## Cl6GaIn2Na (R-3, no. 148)
PET-MAD-S 1.6 (machine-learned potential) results
bulk elastic modulus: 20 GPa

## Sc2RuIn (P4/mmm), at 6 GPa
r2SCAN results
computed bandgap energy: 0.00 eV

## BaIn3Mg (I-4m2, no. 119), +0.5% (001) biaxial strain
vdW-DF-C09 results
D(E) averaged from about 0.2 eV below to about 0.2 eV above E_F: 0.329 states/eV per atom
E_strain: 0.397 meV per atom
mean biaxial stress (tension positive): 0.330 GPa

## AsNO (Cc, no. 9)
r2SCAN results
highest zone-center phonon frequency of the computed cell: 1018 cm⁻¹

## BiCsKScSe4 (P2/m, no. 10)
r2SCAN results
remark: without LO-TO splitting
highest phonon wavenumber at q = 0 (without LO–TO splitting): 232 cm⁻¹

## CaRu2O6 (P-31m)
PBEsol results
formation enthalpy: -1.50 eV per atom

## Cd2MgTe4Zn (Pmm2, no. 25)
PBEsol results
formation enthalpy: -0.49 eV per atom

## AsCdRb (P4/nmm, no. 129)
PET-MAD-S 1.6 (machine-learned potential) results
lowest Γ-point phonon frequency excluding acoustic modes (imaginary reported as negative): 64.99 cm⁻¹
isotropic average of the lattice thermal conductivity tensor at 300 K: 1.641 W m-1 K-1
in-plane (⊥ c) lattice thermal conductivity at 300 K: 2.067 W m-1 K-1
c-axis phonon thermal conductivity κ_ph at T = 300 K: 0.788 W m-1 K-1
Tr(κ_L)/3 at 300 K with zero isotopic mass variance: 1.645 W m-1 K-1

## Hf4PbSiAs6 (I-42m)
LDA results
formation enthalpy: -0.63 eV per atom

## Fe2ILiO6 (R3, no. 146), lattice fixed to that of LiNi2IO6
r2SCAN results
total magnetic moment per atom: 0.00 μB/atom

## Po2SSeZn4 (I-4, no. 82), +3% strain applied along the [110] axis
PBEsol+D3 results
computed smallest direct gap: 0.493 eV

## Mn7Al2 (P-3m1)
HSE06 results
total magnetic moment per atom: 3.22 μB/atom